DFT results

| Crystal | Symmetry | Case | Theory | Remark | Result | expt. |
|---|---|---|---|---|---|---|
| c-Si | - | interstitial H atom, charge +1, no free-carrier scattering, 1e20 defects/cm³ | PBEsol (partly with r2SCAN force constants) + T-matrix and Boltzmann transport | the same calculation in r2SCAN missed its lab check on dopants that give free carriers; rough, as an atom is too loosely held to be harmonic; rough, as it relaxed to another structure than r2SCAN's; that move may be an artifact of one k-point; rough, as its distortion may be an artifact of one k-point | 300 K lattice thermal conductivity with phonon MFPs boundary-limited to 20 nm 13.2 W/(m·K); 300 K lattice thermal conductivity with phonon MFPs boundary-limited to 100 nm 26.5 W/(m·K); 300 K lattice thermal conductivity with phonon MFPs boundary-limited to 1000 nm 46.2 W/(m·K) | - |
| 4H-SiC | P6_3mc, #186 | Ir incorporated on the C sublattice, 4H polytype, quasi-cubic (k) C site, charge +1, no free-carrier scattering, 1e20 defects/cm³, averaged over directions | r2SCAN + T-matrix and Boltzmann transport | this method missed its lab check on dopants that give free carriers; the defect's scattering is probably a little low | κ_L (300 K, defect IFC perturbation only) 249 W/(m·K) | - |
| zincblende AlP | - | F incorporated on the P sublattice, charge +2, F relaxed off the site, no free-carrier scattering, 1e20 defects/cm³ | PBEsol (partly with r2SCAN force constants) + T-matrix and Boltzmann transport | the same calculation in r2SCAN missed its lab check on dopants that give free carriers | LTC at room temperature with the defect modelled solely by its mass difference ΔM 78.4 W/(m·K) | - |
| cubic InAs | F-43m, #216 | P incorporated on the In sublattice, charge +2, no free-carrier scattering, 1e20 defects/cm³ | PBEsol (partly with r2SCAN force constants) + T-matrix and Boltzmann transport | the same calculation in r2SCAN missed its lab check on dopants that give free carriers; the defect's scattering is probably a little low; the host's gap nearly or wholly closes in this functional | 300 K lattice thermal conductivity with phonon MFPs boundary-limited to 20 nm 2.49 W/(m·K); 300 K lattice thermal conductivity with phonon MFPs boundary-limited to 100 nm 4.79 W/(m·K); 300 K lattice thermal conductivity with phonon MFPs boundary-limited to 1000 nm 9.10 W/(m·K) | - |
| sapphire (Al2O3) | - | Sb incorporated on the Al sublattice, charge +2, no free-carrier scattering, 1e20 defects/cm³, averaged over directions | r2SCAN + T-matrix and Boltzmann transport | this method missed its lab check on dopants that give free carriers; the defect's scattering is probably a little low | 300 K lattice thermal conductivity with phonon MFPs boundary-limited to 20 nm 10.7 W/(m·K); 300 K lattice thermal conductivity with phonon MFPs boundary-limited to 100 nm 16.4 W/(m·K); 300 K lattice thermal conductivity with phonon MFPs boundary-limited to 1000 nm 23.6 W/(m·K) | - |
| ZnInGaO4 | R3m, #160 | Sb incorporated on the Ga sublattice, ordered model, charge +2, no free-carrier scattering, 1e20 defects/cm³, averaged over directions | HSE06 (partly with r2SCAN force constants) + T-matrix and Boltzmann transport | the same calculation in r2SCAN missed its lab check on dopants that give free carriers; the real, disordered material conducts heat much less well | LTC at room temperature with the defect modelled solely by its mass difference ΔM 24.4 W/(m·K) | - |
| wurtzite InN | P6_3mc, #186 | As incorporated on the In sublattice, charge +2, no free-carrier scattering, 1e20 defects/cm³, averaged over directions | r2SCAN + T-matrix and Boltzmann transport | this method missed its lab check on dopants that give free carriers | LTC at room temperature with the defect modelled solely by its mass difference ΔM 91.3 W/(m·K) | - |
| zincite (ZnO) | - | - | HSE06 (partly with r2SCAN force constants) + Boltzmann transport (3- and 4-phonon and isotope scattering) | not checked against measurements | phonon thermal conductivity normal to the c-axis at room temperature 53.5 W/(m·K); κ_L ∥ c at room temperature 55.4 W/(m·K) | thermal conductivity 54 W/(m K) (single crystal, along c, 300 K) |
| wurtzite BeO | P63mc | N on O's site, charge -1, no free-carrier scattering, 1e20 defects/cm³ | PBEsol (partly with r2SCAN force constants) + T-matrix and Boltzmann transport | the same calculation in r2SCAN missed its lab check on dopants that give free carriers; the defect's scattering is probably a little low; the change in the bonds probably reaches beyond the atoms calculated | phonon thermal conductivity normal to the c-axis at room temperature 320 W/(m·K); κ_L ∥ c at room temperature 320 W/(m·K) | - |
| monoclinic HfO2 | P2_1/c, #14 | Mg incorporated on the Hf sublattice, charge -2, no free-carrier scattering, 1e20 defects/cm³, averaged over directions | HSE06 (partly with r2SCAN force constants) + T-matrix and Boltzmann transport | the same calculation in r2SCAN missed its lab check on dopants that give free carriers; the defect's scattering is probably a little low; the host's anharmonic force constants fit less well than usual | κ_L (300 K, defect IFC perturbation only) 10.0 W/(m·K) | - |
| beta-Ga2O3 | - | Ta incorporated on the Ga sublattice, octahedral Ga site, charge +2, no free-carrier scattering, 1e20 defects/cm³, axes b < c < a | r2SCAN + T-matrix and Boltzmann transport | this method missed its lab check on dopants that give free carriers; the defect's scattering is probably a little low | lattice thermal conductivity along the a axis at room temperature 10.8 W/(m·K); κ_ph (∥ b, T = 300 K) 16.8 W/(m·K); κ_lat normal to the ab plane at room temperature 13.6 W/(m·K) | - |
| wurtzite AlN | - | Cl incorporated on the N sublattice, charge +2, no free-carrier scattering, 1e20 defects/cm³, averaged over directions | PBEsol (partly with r2SCAN force constants) + T-matrix and Boltzmann transport | the same calculation in r2SCAN missed its lab check on dopants that give free carriers | LTC at room temperature with the defect modelled solely by its mass difference ΔM 246 W/(m·K) | - |
| bixbyite In2O3 | Ia-3, #206 | Au incorporated on the In sublattice, S6-symmetric In site, charge +2, no free-carrier scattering, 1e20 defects/cm³ | HSE06 (partly with r2SCAN force constants) + T-matrix and Boltzmann transport | the same calculation in r2SCAN missed its lab check on dopants that give free carriers; the defect's scattering is probably a little low | κ_L (300 K, defect IFC perturbation only) 11.9 W/(m·K) | - |
| ZB GaAs | - | Se incorporated on the As sublattice, charge +1, no free-carrier scattering, 1e20 defects/cm³ | HSE06 (partly with r2SCAN force constants) + T-matrix and Boltzmann transport | the same calculation in r2SCAN missed its lab check on dopants that give free carriers; the defect's scattering is probably a little low | 300 K lattice thermal conductivity with phonon MFPs boundary-limited to 20 nm 6.86 W/(m·K); 300 K lattice thermal conductivity with phonon MFPs boundary-limited to 100 nm 15.5 W/(m·K); 300 K lattice thermal conductivity with phonon MFPs boundary-limited to 1000 nm 29.4 W/(m·K) | - |
| c-BAs | - | Ru incorporated on the B sublattice, charge +1, no free-carrier scattering, 1e20 defects/cm³ | HSE06 (partly with r2SCAN force constants) + T-matrix and Boltzmann transport | the same calculation in r2SCAN missed its lab check on dopants that give free carriers; from a small supercell, whose images affect the defect strongly | LTC at room temperature with the defect modelled solely by its mass difference ΔM 176 W/(m·K); κ_L (300 K, defect IFC perturbation only) 210 W/(m·K) | - |
| ZB InP | - | Li incorporated on the In sublattice, charge -2, no free-carrier scattering, 1e20 defects/cm³ | r2SCAN + T-matrix and Boltzmann transport | this method missed its lab check on dopants that give free carriers; the defect's scattering is probably a little low; the change in the bonds probably reaches beyond the atoms calculated | 300 K lattice thermal conductivity with phonon MFPs boundary-limited to 20 nm 3.47 W/(m·K); 300 K lattice thermal conductivity with phonon MFPs boundary-limited to 100 nm 7.06 W/(m·K); 300 K lattice thermal conductivity with phonon MFPs boundary-limited to 1000 nm 13.5 W/(m·K) | - |
| cubic diamond (C) | - | interstitial H atom, charge -1, no free-carrier scattering, 1e20 defects/cm³ | PBEsol (partly with r2SCAN force constants) + T-matrix and Boltzmann transport | the same calculation in r2SCAN missed its lab check on dopants that give free carriers; from a small supercell, whose images affect the defect strongly | lattice thermal conductivity κ_L at room temperature with the defect modeled as a massless force-constant perturbation 1100 W/(m·K) | - |
| rocksalt MgO | - | O vacancy, charge +2, no free-carrier scattering | r2SCAN + T-matrix and Boltzmann transport | this method missed its lab check on dopants that give free carriers; the defect's scattering is probably a little low; a lower structure may have been missed; this charge state may not be the stable one | κ_lat(300 K) at a defect concentration of 1×10¹⁷ cm⁻³ 53.8 W/(m·K); lattice component of the thermal conductivity at room temperature with 1 × 10¹⁸ defects per cm³ 53.6 W/(m·K); κ_ph (T = 300 K, n_def = 1 × 10¹⁹ cm⁻³) 52.1 W/(m·K); lattice thermal conductivity (LTC) with 1 × 10^20 defects/cm^3 at room temperature 42.4 W/(m·K); κ_L at room temperature with 1 × 10²¹ defects/cm³ 21.7 W/(m·K) | - |
| zincblende Ge0.5Si0.5 | - | Br incorporated on the Ge sublattice, ordered model, charge +1, no free-carrier scattering, 1e20 defects/cm³ | PBEsol (partly with r2SCAN force constants) + T-matrix and Boltzmann transport | the same calculation in r2SCAN missed its lab check on dopants that give free carriers; rough, as its electronic state depends on the k-points; the real, disordered material conducts heat much less well | 300 K lattice thermal conductivity with phonon MFPs boundary-limited to 20 nm 6.44 W/(m·K); 300 K lattice thermal conductivity with phonon MFPs boundary-limited to 100 nm 11.3 W/(m·K); 300 K lattice thermal conductivity with phonon MFPs boundary-limited to 1000 nm 17.8 W/(m·K) | - |
| β-Si3N4 | - | Y incorporated on the Si sublattice, charge -1, no free-carrier scattering, 1e20 defects/cm³, averaged over directions | r2SCAN + T-matrix and Boltzmann transport | this method missed its lab check on dopants that give free carriers; this method makes the pure crystal's conductivity far too high | LTC at room temperature with the defect modelled solely by its mass difference ΔM 105 W/(m·K) | - |
| cubic AlAs | - | B incorporated on the Al sublattice, neutral, 1e20 defects/cm³ | PBEsol (partly with r2SCAN force constants) + T-matrix and Boltzmann transport | the same calculation in r2SCAN missed its lab check | 300 K lattice thermal conductivity with phonon MFPs boundary-limited to 20 nm 6.40 W/(m·K); 300 K lattice thermal conductivity with phonon MFPs boundary-limited to 100 nm 13.9 W/(m·K); 300 K lattice thermal conductivity with phonon MFPs boundary-limited to 1000 nm 28.4 W/(m·K) | - |
| zincblende GaSb | F-43m, #216 | C incorporated on the Sb sublattice, charge -1, no free-carrier scattering, 1e20 defects/cm³ | r2SCAN + T-matrix and Boltzmann transport | this method missed its lab check on dopants that give free carriers; the defect's scattering is probably a little low | κ_L (300 K, defect IFC perturbation only) 24.8 W/(m·K) | - |
| zincblende GaP | - | S incorporated on the P sublattice, charge +1, no free-carrier scattering, 1e20 defects/cm³ | PBEsol (partly with r2SCAN force constants) + T-matrix and Boltzmann transport | the same calculation in r2SCAN missed its lab check on dopants that give free carriers; the defect's scattering is probably a little low | 300 K lattice thermal conductivity with phonon MFPs boundary-limited to 20 nm 7.50 W/(m·K); 300 K lattice thermal conductivity with phonon MFPs boundary-limited to 100 nm 18.9 W/(m·K); 300 K lattice thermal conductivity with phonon MFPs boundary-limited to 1000 nm 45.1 W/(m·K) | - |
| diamond-cubic Ge | Fd-3m | P on Ge's site, charge +1, no free-carrier scattering, 1e20 defects/cm³ | HSE06 (partly with r2SCAN force constants) + T-matrix and Boltzmann transport | the same calculation in r2SCAN missed its lab check on dopants that give free carriers | LTC at room temperature with the defect modelled solely by its mass difference ΔM 60.7 W/(m·K); κ_L (300 K, defect IFC perturbation only) 62.4 W/(m·K) | - |